Crystal	Symmetry	System	Method	Remark	Result
Fe₂PtNi₃	#166	-	MACE-MPA-0 (machine-learned potential)	-	volume 12.1 Å³ per atom
KMgIrCl₆	#149	in the RbMgIrCl₆ lattice	DD-r²SCANH	-	computed smallest direct gap 5.739 eV; median energy of the optical transitions 12.68 eV
Ti₃Si₅C₈	#156	(112̄0)-plane biaxial strain: +2%, cell clamped out of plane	HSE06	-	mean distance to the nearest neighbour 1.934 Å; shortest distance from Si to its first shell of neighbours 1.892 Å; longest distance from Si to its first shell of neighbours 1.956 Å
VRu3	Pm-3m	-	PBEsol+SOC	-	density of states within about 0.2 eV of the Fermi level 1.159 states/eV per atom; mean Fermi velocity 4.409 10⁵ m/s; shear modulus (Hill average) 154.0 GPa; Young's modulus (Hill average) 395.7 GPa; elastic constant C11 445.9 GPa; elastic constant C12 235.9 GPa
Ga₂Al₂N₃Sb	#160	-	HSE06	doubtful: it includes the strain energy of another functional's geometry	formation energy -0.58 eV per atom
RuCu₃Al₆	#156	sheared by +2.4% between the [11̄00] and [0001] axes	GGA-PBEsol	-	density of states within about 0.2 eV of the Fermi level 0.206 states/eV per atom; energy relative to the unstrained cell 1.982 meV/atom; shear stress 1.780 GPa
SnC₂N₂Se₂	#2	-	r²SCAN+rVV10	-	electron effective mass 1.18 electron masses
RhInCu₂	#25	-	HSE06	without LO-TO splitting	highest zone-center phonon 230 cm⁻¹
chalcopyrite AgAlS₂	#122	-	LDA	-	formation energy -0.84 eV per atom
Cr₃Sn	#223	-	MACE-MPA-0 (machine-learned potential)	-	formation energy 0.33 eV per atom
β-O	#166	+2% isotropic strain within the (0001) plane	LDA	doubtful	hole mass (harmonic mean over directions) 3.191 m_e
Hf₂PtSe₆	#148	-	SCAN	-	computed band gap 0.99 eV
MoCoSi	#216	-	GGA-PBEsol	-	formation energy -0.25 eV per atom
PuNTe	#129	+3% isotropic strain within the (001) plane	PBEsol+SOC	-	magnetic moment 1.03 μB per atom
ordered AlAs₀.₈₇₅Sb₀.₁₂₅	#121	-	SOGGA	-	hole mass (harmonic mean over directions) 0.238 m_e
NaAu₅Zn	#119	-	BLYP	-	volume 20.5 Å³ per atom
NaBaTiBiO₆	#216	-	GGA-PBEsol	-	Poisson's ratio (Hill average) 0.271; longitudinal speed of sound in a polycrystal 6.290 km/s; transverse speed of sound in a polycrystal 3.524 km/s; elastic Debye temperature 493.8 K
RbAgHgS₂	#119	-	SCAN0	-	computed band gap 1.99 eV
FePSe	#14	uniaxially strained by -1.5% along [001]	HSE06	-	volume 14.0 Å³ per atom
RhPdIn2	P4/mmm	started as P4/mmm (form 2)	GGA-PBEsol	-	elastic constant C13 148.8 GPa; elastic constant C33 166.3 GPa; elastic constant C44 73.26 GPa; energy relative to the P4/mmm (form 1) structure -3.84 meV/atom; Poisson's ratio (Hill average) 0.390; longitudinal speed of sound in a polycrystal 4.325 km/s
Ni₂RhAl₅	#44	-	r²SCAN	-	formation energy -0.53 eV per atom
TaNb₃Ru₂Si₄	#8	-	GAM	-	density of states within about 0.2 eV of the Fermi level 0.640 states/eV per atom
Ta₂MoO₈	#35	under 5 GPa pressure	HSE06@PBE	-	computed smallest direct gap 3.297 eV
V₂FeCo	#123	-	GGA-PBEsol	-	density 7.813 g/cm³; mean distance to the nearest neighbour 2.457 Å; lattice constant a 2.846 Å; lattice constant c 5.687 Å; mean distance from the V site to its 8 nearest neighbours 2.464 Å